{"compound": "tetragonal Mg-Sc-Cu compound Mg₂Sc₂Cu", "space_group": "No. 139", "system": "(110) surface, 6.9 Å thick film", "method": "HSE06", "electronic density of states near the Fermi level (within about 0.2 eV) [states/eV per atom]": 0.732}
{"compound": "hexagonal Ti-Co-Ga compound Ti₂CoGa₃", "space_group": "No. 194", "method": "PBEsol", "E_form [eV atom⁻¹]": -0.46}
{"compound": "Ca2Al3", "space_group": "Fdd2", "method": "PET-MAD-S 1.6 (machine-learned potential)", "mean atomic volume [Å^3/atom]": 24.6}
{"compound": "tetragonal Mg-Ru-Sn compound Mg₂Ru₂Sn", "space_group": "No. 127", "system": "(100) surface, 6.6 Å thick film", "method": "r2SCAN", "mean NN distance [angstrom]": 2.541, "film thickness measured between the outermost atomic centers [angstrom]": 5.240, "shortest nearest-neighbor distance [angstrom]": 2.315}
{"compound": "tetragonal hafnium germanide Hf₃Ge₂", "space_group": "No. 127", "system": "vanadium atom occupying a Ge lattice site, sublattice concentration 1/12", "method": "r2SCAN", "unit-cell parameter a [angstrom]": 7.147, "cell parameter along the c axis [angstrom]": 3.683, "avg. dopant–NN distance (9 neighbors) [angstrom]": 2.763, "per-atom volume change ΔV/V_0 [%]": 0.303}
{"compound": "PtGeS", "space_group": "Pca21", "system": "(100) surface, 11.7 Å film", "method": "PBEsol", "remark": "doubtful: the gap is so narrow that the bands may be crossed or inverted", "calculated direct band gap [eV]": 0.272}
{"compound": "hexagonal magnesium cobalt phosphide MgCo₆P₄", "space_group": "No. 187", "system": "S atom occupying a P lattice site (SP) (9-fold site), sublattice concentration 1/12", "method": "PBEsol", "electronic density of states near the Fermi level (within about 0.4 eV) [states/eV per atom]": 0.574}
{"compound": "Tl2SnTe5", "space_group": "Fmmm", "method": "HSE06", "calculated widest band gap in the vicinity of the Fermi level [eV]": 0.449, "calculated ε(lowest unoccupied) − ε(highest occupied) [eV]": 0.449, "measured": "Tl2SnTe5 (phase not stated): band gap 0.25 eV (Seebeck curve shape)"}
{"compound": "Ag2Al3", "space_group": "R-3m", "system": "(0001) surface, 10.8 Å film", "method": "PET-OMat-S (machine-learned potential)", "E_surf [J m⁻²]": 0.93}
{"compound": "trigonal copper zinc arsenide CuZnAs", "space_group": "No. 164", "system": "(0001) surface, 21.6 Å thick film", "method": "r2SCAN", "workfunction [eV]": 5.30}
{"compound": "rhombohedral Ir-Rh-Co-Ni compound IrRhCoNi", "space_group": "No. 160", "method": "r2SCAN", "calculated band gap [eV]": 0.00}
{"compound": "trigonal niobium vanadium iodide NbVI₆", "space_group": "No. 162", "system": "neutral interstitial Li (Liᵢ), 24-atom supercell", "method": "r2SCAN+D3(BJ)-ATM", "remark": "doubtful: the run may have ended in a false, metastable or unconverged electronic or spin state", "net magnetic moment of the simulation cell (spin only) [μB]": 7}
{"compound": "SrCaNI", "space_group": "R-3m", "system": "(11-20) surface, 5.8 Å film", "method": "PET-OMat-S+D3(BJ) (machine-learned potential)", "E_surf [J m⁻²]": 0.78}
{"compound": "tetragonal V-Cr compound V₂Cr₃", "space_group": "No. 139", "system": "neutral vacant Cr site (Va_Cr) (14-fold site), 25-site supercell, μ_V at the V-rich limit", "method": "PBEsol", "ΔE_f [eV]": 3.32}
{"compound": "tetragonal Sc-Au compound Sc₃Au₄", "space_group": "No. 139", "method": "vdW-DF2", "calculated band gap [eV]": 0.00}
{"compound": "monoclinic Fe-Co-Pt-Ni compound FeCo₂Pt₅Ni₂", "space_group": "No. 10", "system": "(110) surface, 6.9 Å thick film", "method": "PBEsol", "workfunction [eV]": 5.16}